Compound	Symmetry	Functional	Result	measured
BaYF5	P2_1/m, #11	HSE06	calculated least direct gap 8.87 eV; calculated band gap with spin-orbit coupling 8.83 eV	-
K3BiPu2Te6	C2/m	HSE06	calculated least direct gap 2.10 eV	-
Ag3BiCl7	Cm, #8	r2SCAN+rVV10	calculated least direct gap 0.33 eV; calculated band gap with spin-orbit coupling 0.31 eV	-
Rb2TlVSe4	I-42m	HSE06	calculated least direct gap 2.32 eV; calculated band gap with spin-orbit coupling 2.21 eV; calculated least direct gap with spin-orbit coupling 2.28 eV	-
Cs2SrCeSe4	P2/m, #10	HSE06	calculated least direct gap 1.92 eV; calculated band gap with spin-orbit coupling 1.53 eV; calculated least direct gap with spin-orbit coupling 1.72 eV	-
K2Na2IO6	C2/m	HSE06	calculated least direct gap 1.25 eV; calculated band gap with spin-orbit coupling 1.16 eV	-
CaMg2SbN	P4/mmm	HSE06	calculated least direct gap 0.68 eV; calculated band gap with spin-orbit coupling 0.48 eV; calculated least direct gap with spin-orbit coupling 0.48 eV	-
CuInS2 (copper indium sulfide)	Pnma, #62	r2SCAN	calculated least direct gap 0.69 eV	CuInS2 (I-42d): band gap = 1.53 eV (bulk)
NaCa4F10	C2/m, #12	HSE06	calculated least direct gap 2.89 eV	-
Rb3NaPu2O9	P-3m1, #164	HSE06	calculated least direct gap 2.80 eV	-
Sr2PuHfN4	P2/m, #10	HSE06	calculated least direct gap 0.63 eV	-
CsBiBe2Cl8	R-3, #148	HSE06	calculated least direct gap 4.70 eV; calculated band gap with spin-orbit coupling 3.37 eV; calculated least direct gap with spin-orbit coupling 3.37 eV	-